compound, symmetry, system, theory, remark, result, experiment
HeNb10Ge6, P-31m, no spin, DFT (r2SCAN), -, D_calc 8.29 g/cm^3; cohesive energy (E_coh) 5.42 eV atom⁻¹; DOS(EF) 0.378 per eV per atom, -
magnesium fluoride, Pbcn, -, DFT (r2SCAN), -, ΔHf -3.83 eV atom⁻¹, "MgF2 (sellaite, P42/mnm): formation enthalpy = -1124.2 kJ/mol (298.15 K)"
aluminum orthoborate, C2/c, -, DFT (r2SCAN), -, net magnetization 0.00 Bohr magnetons per atom, -
β-hafnium nitride bromide, R-3m, (0001) surface plane, r2SCAN+rVV10, -, semilocal electron affinity χ = E_vac − EC 4.25 eV; E_vac − E_VBM (semilocal DFT) 6.39 eV, -
Ba3SrAl8, P4/mmm, -, DFT (r2SCAN), -, D_calc 3.39 g/cm^3; decomposition energy ΔEd (compound minus competing phases) 51 meV atom⁻¹; cohesive energy (E_coh) 3.30 eV atom⁻¹; DOS(EF) 0.31 per eV per atom, -
TiSe3, P21/m, -, r2SCAN+rVV10, -, ΔHf -0.96 eV atom⁻¹, -
HgGa2S4, I-4, (100) surface, "HSE06, with the vacuum from r2SCAN+rVV10", -, ionization energy (HSE06) 7.45 eV; HSE06 electron affinity of the most stable surface 4.66 eV, -
AgSrSb, P4/nmm, -, r2SCAN+rVV10, -, ΔHf -0.81 eV atom⁻¹, -
"WSe2:Ta ([Ta] = 10^20.7 cm⁻³, growth temperature 1100 °C, anion share 0.55)", -, -, VASP (PBEsol with hybrid band edges), an upper limit, log₁₀(compensating charge density/cm⁻³) 12, -
Bi2PdLa, P4/nmm, -, DFT (r2SCAN), -, D_calc 10.00 g/cm^3; decomposition energy ΔEd (compound minus competing phases) 23 meV atom⁻¹; cohesive energy (E_coh) 3.95 eV atom⁻¹; DOS(EF) 0.62 per eV per atom, -
"Si: silicon with 1 B and 1 H added, and 3 Si removed, structure 4336a6", -, -, our DFT code (PBEsol), -, ΔE vs. initial structure -0.32 eV, -
RuMoP, Pnma, (210) surface plane, "PET-MAD (on structures that it relaxed, not DFT)", -, "MLIP activation barrier Ea for N2 dissociation from the gas phase at MLIP-optimized geometries 1.74 eV; N2 dissociation barrier from the adsorbed state, with energies and relaxed structures from a machine-learned interatomic potential 2.37 eV", -
delafossite ScAgO2, -, -, DFT (r2SCAN), -, ΔHf -2.50 eV atom⁻¹, -
GaTh2, I4/mcm, (211) surface plane, DFT (PBE), -, surface energy 1.16 J m⁻², -
"BN: monolayer hexagonal BN with 1 C and 1 O added, and 3 B removed, structure 5c03ec", -, -, our DFT code (PBEsol), -, ΔE vs. initial structure -9.69 eV, -
lithium fluoride, Fm-3m, -, DFT (r2SCAN), -, electronic contribution to the dielectric constant from r2SCAN 1.99, electronic permittivity = 1.9 (from n squared)